silylation channel of the gas-phase ReCl5 + SiHCl3 reaction leading to Re(SiCl3)Cl4 + HCl by transition-state theory with Eckart tunneling on PBE0-D3(BJ)//ωB97X-D3(BJ) (remark: not checked against measurements; strong spin-orbit coupling is left out) -> base-10 logarithm of the limiting high-pressure rate constant k∞ in cm³ molecule⁻¹ s⁻¹ at 100 °C -29.6, base-10 logarithm of the limiting high-pressure rate constant k∞ in cm³ molecule⁻¹ s⁻¹ at 200 °C -26.4, base-10 logarithm of the limiting high-pressure rate constant k∞ in cm³ molecule⁻¹ s⁻¹ at 300 °C -24.4, base-10 logarithm of the limiting high-pressure rate constant k∞ in cm³ molecule⁻¹ s⁻¹ at 400 °C -22.9
gaseous EtCHO, name: propanal by G0W0@ωB97X-D3(BJ)//ωB97X-D3(BJ) (remark: not checked against measurements) -> EB of occupied level 10 (numbered from the HOMO, degenerate levels grouped) 22.2 eV, EB of occupied level 11 (numbered from the HOMO, degenerate levels grouped) 25.3 eV, EB of occupied level 12 (numbered from the HOMO, degenerate levels grouped) 32.5 eV
A-type La2O3, O_i–Ge_La center, charge 0, spin 1/2, about C1 symmetry, nucleus: La with 7 O at 2.37 to 2.67 Å, 2.63 Å from the atom with the most spin by PBEsol on HSE06 geometries (remark: this charge is never the stable one; the isotropic part lacks core polarization) -> ¹³⁹La isotropic hyperfine coupling constant -9.60 MHz, lanthanum-139 axial hyperfine parameter b (with A∥ = a + 2b) 1.13 MHz
MoSi2 [I4/mmm], Mo on Si's site paired with one Si vacancy by DFT (PBEsol) (remark: not checked against measurements; uses lower magnetic states in which it wasn't relaxed; may not be converged with the cell's size) -> E_bind for Si vacancy and Mo on Si's site (positive means attraction) 1.89 eV
amorphous In-Ga-Zn oxide (In:Ga:Zn = 5:1:3), In atom (bonded to 6 O; 2.82 Å from the defect) at interstitial H (charge -1; as a hydroxyl; nearest metals Zn at 2.5 Å, Zn at 2.8 Å, In at 2.8 Å, In at 2.8 Å and Zn at 2.8 Å) by r2SCAN meta-GGA (remark: not checked against measurements; a learned potential made the glass; it may ionize in a larger cell; metals trap two of the electrons, and in HSE06 such forms are almost never as stable as charge +1; includes a lasting rearrangement of the glass; without the cell's charged background, about 0.2 eV higher per unit of positive charge; with the core hole its sign may differ) -> initial-state In 1s binding energy relative to the average for indium in the defect-free film -0.07 eV, defect-induced initial-state shift in the In 1s binding energy of the same atom 0.35 eV
Si(001)-(2×1) surface terminated with hydrogen except at the reaction site, band of the Si-H stretch of SiH bonded to three Si (one mode per cell) at the reacting site after the step H2O(g) → OH* + H* (at the two atoms of one dimer (bare Si and bare Ge)), 2.4 nm² cell by DFT (PBEsol) (remark: the product may have lower forms) -> harmonic wavenumber 2077 cm^-1
α-quartz SiO2(10-10) with a vicinal silanol density of 7.6 nm⁻², gain peak (mostly the antisymmetric deformation of CH3 bonded to Si) in the infrared difference spectrum (after less before, reacting groups only, field normal to the surface, 20 cm-1 line width) of the step O-H* + SiMe3(NMe2) → O-SiMe3* + HNMe2, 1.3 nm² cell by r2SCAN+rVV10 (remark: such values missed their lab check in r2SCAN+rVV10; the product may have lower forms) -> harmonic wavenumber 1460 cm^-1
Ag interstitial in a-ZrB2, relaxed from the largest voids, mean over sites by r2SCAN meta-GGA (remark: a learned potential made the glass) -> net atomic charge of Ag from Bader analysis, saddle point of the easiest hop -0.41 e, volume of the Bader basin of Ag at the easiest hop's saddle 18.3 Å3, Ag magmom at the transition state of the easiest hop 0 μB, d_min(Ag–X), X = any atom, at the lowest-energy-barrier saddle point 2.16 angstrom
AlNi3 [Pm-3m, no. 221], L12 structure, in shear on (111) along [-1-12], other stresses relaxed by DFT (PBEsol) (remark: past the first instability in PBEsol) -> length of the most stretched Ni–Al bond at 17.5% shear strain 2.638 angstrom, length of the most stretched Ni–Al bond at 21% shear strain 2.683 angstrom, length of the most stretched Ni–Al bond at 24.5% shear strain 2.732 angstrom, length of the most stretched Ni–Al bond at 28% shear strain 2.784 angstrom, length of the most stretched Ni–Al bond at 31.5% shear strain 2.839 angstrom, length of the most stretched Ni–Al bond at 35% shear strain 2.894 angstrom
BN [F-43m, no. 216], vanadium substitutional on B, charge -1, spin 3/2, about C3v symmetry by PBEsol on HSE06 geometries -> total spin population on the B atoms 0.59 electrons, total spin population on the N atoms 0.41 electrons, total spin population on the V atoms 2.00 electrons
organosilicate glass (SiCOH) with one methyl group to each Si (modelled as Si22C22O33H66), reaction Si-CH3 + HBr → Si-Br + CH4 of one molecule with one Si-CH3 bond, at one 1.84 Å bond picked as typical, with the attacked Si bonded to O at 1.62, O at 1.63, O at 1.63 and C at 1.84 Å, and the leaving C to 3 H and 1 Si at angles of 111°, 111° and 111° to the bond, in the product by r2SCAN+rVV10 (remark: the glass is a bond-switching model) -> Bader atomic charge Q of the attacked silicon centre 3.16 e, Bader charge of the molecule-derived Br -0.71 e
Ag [Fm-3m, no. 225], In_Ag–Ni_Ag defect pair, 108-site supercell, 4.12 Å apart, on lattice sites 4.11 Å apart, sharing 4 host neighbours by r2SCAN meta-GGA -> shortest nickel-silver distance 2.84 angstrom, off-center displacement of Ni 0.01 angstrom
monoclinic O2Zr [P21/c, no. 14], F_i–Y_Zr center, charge -2, atom: O with 2 Zr at 2.01 to 2.11 Å, 1 Y at 2.27 Å, 1 F at 2.35 Å and 1 O at 2.44 Å, 2.3 Å from the defect by PBEsol ΔSCF on r2SCAN geometries (remark: such values missed their lab check) -> O 1s BE shift referenced to the same crystallographic site in the pristine host -0.88 eV, O 1s binding energy minus its site-averaged value in the defect-free lattice -1.10 eV
Si3N4/Al0.25Ga0.75N structure with polar interfaces, Ga atom (bonded to 3 N at 1.87 to 2.10 Å and 1 Si at 2.47 Å; 1.8 Å from the defect's centre; 1.1 Å into the Al0.25Ga0.75N from the interface at the N face (000-1) of Al0.25Ga0.75N) at an N vacancy (charge -1; 0.8 Å into the Al0.25Ga0.75N from the interface at the N face (000-1) of Al0.25Ga0.75N) in a stack by PBEsol ΔSCF on HSE06 geometries (remark: atoms' shifts narrowly missed their lab check; one small model of the interface) -> Ga 2p BE shift (reference: mean line position inside defect-free Al0.25Ga0.75N) -0.80 eV, initial-state contribution to the Ga 2p core-level shift relative to the mean line position inside defect-free Al0.25Ga0.75N -0.45 eV, final-state contribution to the Ga 2p binding-energy shift relative to the mean line inside defect-free Al0.25Ga0.75N -0.35 eV
a 2-atom Mn cluster on monolayer 1T-PtSe2, unreacted with the surface by HSE06+D3(BJ)//r2SCAN+rVV10 (remark: the same calculation in r2SCAN+rVV10 missed its lab check; rests on an intact structure that is metastable against reacting with the surface; the heaped form may be barely stable, or a saddle; its magnetic state differs between methods; the flat form isn't level) -> energy of the non-flat (heaped or upright) geometry referenced to the flat-lying geometry 1.19 eV
cation–anion codoped Pca2₁ Hf0.5Zr0.5O2 (Y on 12.5% of cation sites, F on 6.25% of anion sites), stress-free, one quasi-random Hf14Zr14Y4O60F4 cell, single domain, axis 1 the long one and 3 along the polarization as counted from fluorite by DFT (PBEsol) (remark: not checked against measurements) -> stiffness matrix element C11 345 GPa, stiffness matrix element C22 364 GPa, stiffness matrix element C33 359 GPa, stiffness matrix element C23 127 GPa, stiffness matrix element C13 110 GPa, stiffness matrix element C12 140 GPa